Computed values

Within HSE, O on As's site next to a vacancy of Al in zinc-blende AlAs (space group F-43m) (in its lowest form at each charge) (remark: it may have changed its form; not checked against measurements) is found to have a transition level above the valence band top at -2% biaxial strain in the (001) plane in the most favourable orientation (-1/-2) of 1.053 eV.